With r2SCAN meta-GGA, we obtain for GeIr$_3$Y$_4$ (Pmm2) a ρλ figure of merit of 27.4 10⁻¹⁶ Ω m², a resistivity–mean free path product along the most favorable axis of 16.5 10⁻¹⁶ Ω m², a highest ρλ among the transport axes of 77.2 10⁻¹⁶ Ω m² and a majority-minus-minority spin polarisation of the current of 0.00 %.
Calculations on scandium monotelluride (ScTe) (P6$_3$/mmc) with r2SCAN+rVV10 yield a ρλ figure of merit of 30.5 10⁻¹⁶ Ω m², a resistivity–mean free path product along the most favorable axis of 26.7 10⁻¹⁶ Ω m², a highest ρλ among the transport axes of 42.5 10⁻¹⁶ Ω m² and a majority-minus-minority spin polarisation of the current of 0.00 %.
With DFT (PBEsol), we obtain for Zr4In2N (I41/amd) a ρλ figure of merit of 44.2 10⁻¹⁶ Ω m², a resistivity–mean free path product along the most favorable axis of 37.6 10⁻¹⁶ Ω m², a highest ρλ among the transport axes of 48.5 10⁻¹⁶ Ω m² and a majority-minus-minority spin polarisation of the current of 0.00 %.
With r2SCAN meta-GGA, we obtain for CaIn$_4$Ni (Cmcm) a ρλ figure of merit of 16.5 10⁻¹⁶ Ω m², a resistivity–mean free path product along the most favorable axis of 12.5 10⁻¹⁶ Ω m², a highest ρλ among the transport axes of 22.9 10⁻¹⁶ Ω m² and a majority-minus-minority spin polarisation of the current of 0.00 %.
With r2SCAN meta-GGA, we obtain for C$_3$Hf$_2$V$_2$ (C2/m) a ρλ figure of merit of 18.5 10⁻¹⁶ Ω m², a resistivity–mean free path product along the most favorable axis of 14.5 10⁻¹⁶ Ω m², a highest ρλ among the transport axes of 32.0 10⁻¹⁶ Ω m² and a majority-minus-minority spin polarisation of the current of 0.00 %.
Calculations on Sc4SbTe3 (I4/mmm) with r2SCAN+D4 yield a ρλ figure of merit of 16.9 10⁻¹⁶ Ω m², a resistivity–mean free path product along the most favorable axis of 13.3 10⁻¹⁶ Ω m², a highest ρλ among the transport axes of 36.3 10⁻¹⁶ Ω m² and a majority-minus-minority spin polarisation of the current of 0.00 %.
Calculations on CCeFe$_2$Ge (Cmcm) with r2SCAN meta-GGA yield a ρλ figure of merit of 180.7 10⁻¹⁶ Ω m², a resistivity–mean free path product along the most favorable axis of 138.6 10⁻¹⁶ Ω m², a highest ρλ among the transport axes of 310.9 10⁻¹⁶ Ω m² and a majority-minus-minority spin polarisation of the current of 0.00 %.
Calculations on Y2CuGaGe2 (P-6m2) with r2SCAN meta-GGA yield a ρλ figure of merit of 16.3 10⁻¹⁶ Ω m², a resistivity–mean free path product along the most favorable axis of 11.6 10⁻¹⁶ Ω m², a highest ρλ among the transport axes of 83.2 10⁻¹⁶ Ω m² and a majority-minus-minority spin polarisation of the current of 0.00 %.
With r2SCAN meta-GGA, we obtain for Ni$_2$Sc$_3$Zn$_9$ (Immm) a ρλ figure of merit of 12.8 10⁻¹⁶ Ω m², a resistivity–mean free path product along the most favorable axis of 10.7 10⁻¹⁶ Ω m², a highest ρλ among the transport axes of 15.8 10⁻¹⁶ Ω m² and a majority-minus-minority spin polarisation of the current of 0.00 %.
Calculations on Fe5Co6Ge (Immm) with r2SCAN meta-GGA yield a ρλ figure of merit of 14.9 10⁻¹⁶ Ω m², a resistivity–mean free path product along the most favorable axis of 13.2 10⁻¹⁶ Ω m², a highest ρλ among the transport axes of 18.8 10⁻¹⁶ Ω m² and a majority-minus-minority spin polarisation of the current of 85 %.